tetragonal (P4mm) PbTiO3(001) sandwiched between short-circuited Pt(001) electrodes (17 cation planes thick, ending in PbO, fcc Pt strained to fit the film, abrupt single-domain model, with Sr in place of all the outermost cations at its top interface, polarized toward the top interface) was studied in PBEsol on r2SCAN+rVV10 geometries (remark: not checked against measurements; carriers spilled into the film in r2SCAN+rVV10, so barriers and fields reflect a pinned band edge, not the interface), where its ΔΦBn (top interface, vs. stoichiometric interface) equals -1.02 eV.

Within PBEsol on r2SCAN+rVV10 geometries, a shorted capacitor of polar (Pca21) Hf0.5Zr0.5O2 (001) between Mo(110) electrodes (8 cation planes thick, ordered alloy, bcc Mo strained to fit the film, abrupt single-domain model, polarization counted from cubic fluorite, with 1/2 N added for each outermost cation at its top interface, polarized away from the top interface) (remark: not checked against measurements) is found to have a ΔΦBn (top interface, vs. stoichiometric interface) of -0.12 eV.

a shorted capacitor of polar (Pca21) Hf0.5Zr0.5O2 (111) between Ru(0001) electrodes (6 cation planes thick, ordered alloy, hcp Ru strained to fit the film, abrupt single-domain model, polarization counted from cubic fluorite, with 1/2 O added for each outermost cation at its top interface, polarized away from the top interface) was studied in TASK on r2SCAN+rVV10 geometries (remark: not checked against measurements), where its ΔΦBn (top interface, vs. stoichiometric interface) equals 0.59 eV.

a shorted capacitor of polar (Pca21) Hf0.5Zr0.5O2 (001) between W(110) electrodes (8 cation planes thick, ordered alloy, bcc W strained to fit the film, abrupt single-domain model, polarization counted from cubic fluorite, with Ti in place of all the outermost cations at its top interface, polarized away from the top interface) was studied in PBEsol on r2SCAN+rVV10 geometries (remark: not checked against measurements), where its ΔΦBn (top interface, vs. stoichiometric interface) equals 0.17 eV.